First-principles data

[the Boltzmann equation for a metal (on r2SCAN's electron-phonon coupling, with PBEsol's spin-orbit correction)] PtNb2Te6 in #12, spin-orbit: if heavy: phonon-limited electrical resistivity at 300 K (r2SCAN, including any spin-orbit correction) = 141.58 micro-ohm cm, ρph(300 K) along the most conductive axis = 71.30 micro-ohm cm, electrical resistivity anisotropy ratio (max/min) = 5.62, electron MFP at 300 K (r²SCAN, incl. SOC correction if any) = 3.5 nm, electron Drude lifetime τD at T = 300 K from r2SCAN, with spin–orbit correction if any = 8.5 fs, r2SCAN resistivity of a square wire of width 8 nm at 300 K, including any spin-orbit correction = 87.3 micro-ohm cm
[phonons alone in r2SCAN, at 300 K] Nb2ZrC2 in #166, spin-orbit: if heavy: phonon-limited electrical resistivity at 300 K (r2SCAN, including any spin-orbit correction) = 18.14 micro-ohm cm, electron MFP at 300 K (r²SCAN, incl. SOC correction if any) = 12.9 nm
[the Boltzmann equation for a metal (on r2SCAN's electron-phonon coupling, with PBEsol's spin-orbit correction)] Ca2Tl2N in P-3m1, spin-orbit: if heavy: phonon-limited electrical resistivity at 300 K (r2SCAN, including any spin-orbit correction) = 108.78 micro-ohm cm, phonon-limited resistivity at 300 K along the most conductive direction (r2SCAN, with any spin-orbit correction) = 72.57 micro-ohm cm, resistivity anisotropy ρ_max/ρ_min (r2SCAN, with any spin-orbit correction) = 626.66, electron MFP at 300 K (r²SCAN, incl. SOC correction if any) = 5.3 nm, electron Drude lifetime τD at T = 300 K from r2SCAN, with spin–orbit correction if any = 8.2 fs, r2SCAN resistivity of a square wire of width 8 nm at 300 K, including any spin-orbit correction = 95.0 micro-ohm cm
[phonons alone in r2SCAN, at 300 K] Li5MgIn2 in R-3m, spin-orbit: if heavy: phonon-limited electrical resistivity at 300 K (r2SCAN, including any spin-orbit correction) = 11.03 micro-ohm cm, electron MFP at 300 K (r²SCAN, incl. SOC correction if any) = 10.8 nm
[phonons alone in r2SCAN, at 300 K] Sc3Se2S2 in #166, spin-orbit: if heavy: phonon-limited electrical resistivity at 300 K (r2SCAN, including any spin-orbit correction) = 97.66 micro-ohm cm, electron MFP at 300 K (r²SCAN, incl. SOC correction if any) = 3.6 nm
[phonons alone in r2SCAN, at 300 K] CrB-type niobium monoboride in #63, spin-orbit: if heavy: phonon-limited electrical resistivity at 300 K (r2SCAN, including any spin-orbit correction) = 9.65 micro-ohm cm, electron MFP at 300 K (r²SCAN, incl. SOC correction if any) = 16.2 nm
[phonons alone in r2SCAN, at 300 K] Y3C in #12, spin-orbit: if heavy: phonon-limited electrical resistivity at 300 K (r2SCAN, including any spin-orbit correction) = 152.88 micro-ohm cm, electron MFP at 300 K (r²SCAN, incl. SOC correction if any) = 1.6 nm
[the Boltzmann equation for a metal (on r2SCAN's electron-phonon coupling, with PBEsol's spin-orbit correction)] Sc4GeTe3 in #166, spin-orbit: if heavy: phonon-limited electrical resistivity at 300 K (r2SCAN, including any spin-orbit correction) = 55.28 micro-ohm cm, phonon-limited resistivity at 300 K along the most conductive direction (r2SCAN, with any spin-orbit correction) = 51.05 micro-ohm cm, resistivity anisotropy ρ_max/ρ_min (r2SCAN, with any spin-orbit correction) = 1.30, electron MFP at 300 K (r²SCAN, incl. SOC correction if any) = 5.3 nm, electron Drude lifetime τD at T = 300 K from r2SCAN, with spin–orbit correction if any = 9.1 fs, r2SCAN resistivity of a square wire of width 8 nm at 300 K, including any spin-orbit correction = 79.5 micro-ohm cm
[the Boltzmann equation for a metal (on r2SCAN's electron-phonon coupling, with PBEsol's spin-orbit correction)] PtS in R-3m, spin-orbit: if heavy: phonon-limited electrical resistivity at 300 K (r2SCAN, including any spin-orbit correction) = 24.52 micro-ohm cm, ρph(300 K) along the most conductive axis = 18.59 micro-ohm cm, electrical resistivity anisotropy ratio (max/min) = 3.63, electron MFP at 300 K (r²SCAN, incl. SOC correction if any) = 5.3 nm, electron Drude lifetime τD at T = 300 K from r2SCAN, with spin–orbit correction if any = 8.7 fs, r2SCAN resistivity of a square wire of width 8 nm at 300 K, including any spin-orbit correction = 28.3 micro-ohm cm
[the Boltzmann equation for a metal (on r2SCAN's electron-phonon coupling, with PBEsol's spin-orbit correction)] Sc4Bi3Se in P-6m2, spin-orbit: if heavy: phonon-limited electrical resistivity at 300 K (r2SCAN, including any spin-orbit correction) = 47.48 micro-ohm cm, phonon-limited resistivity at 300 K along the most conductive direction (r2SCAN, with any spin-orbit correction) = 40.90 micro-ohm cm, resistivity anisotropy ρ_max/ρ_min (r2SCAN, with any spin-orbit correction) = 1.71, electron MFP at 300 K (r²SCAN, incl. SOC correction if any) = 7.7 nm, electron Drude lifetime τD at T = 300 K from r2SCAN, with spin–orbit correction if any = 18.8 fs, r2SCAN resistivity of a square wire of width 8 nm at 300 K, including any spin-orbit correction = 63.6 micro-ohm cm
[the Boltzmann equation for a metal (on r2SCAN's electron-phonon coupling, with PBEsol's spin-orbit correction)] Zr3HfN4 in #221, spin-orbit: if heavy: phonon-limited electrical resistivity at 300 K (r2SCAN, including any spin-orbit correction) = 14.91 micro-ohm cm, phonon-limited resistivity at 300 K along the most conductive direction (r2SCAN, with any spin-orbit correction) = 14.91 micro-ohm cm, resistivity anisotropy ρ_max/ρ_min (r2SCAN, with any spin-orbit correction) = 1.00, electron MFP at 300 K (r²SCAN, incl. SOC correction if any) = 4.7 nm, electron Drude lifetime τD at T = 300 K from r2SCAN, with spin–orbit correction if any = 4.2 fs, r2SCAN resistivity of a square wire of width 8 nm at 300 K, including any spin-orbit correction = 21.3 micro-ohm cm
[the Boltzmann equation for a metal (on r2SCAN's electron-phonon coupling, with PBEsol's spin-orbit correction)] WTiB2 in #26, spin-orbit: if heavy: phonon-limited electrical resistivity at 300 K (r2SCAN, including any spin-orbit correction) = 15.37 micro-ohm cm, ρph(300 K) along the most conductive axis = 12.64 micro-ohm cm, electrical resistivity anisotropy ratio (max/min) = 1.47, electron MFP at 300 K (r²SCAN, incl. SOC correction if any) = 18.8 nm, electron Drude lifetime τD at T = 300 K from r2SCAN, with spin–orbit correction if any = 32.4 fs, r2SCAN resistivity of a square wire of width 8 nm at 300 K, including any spin-orbit correction = 28.2 micro-ohm cm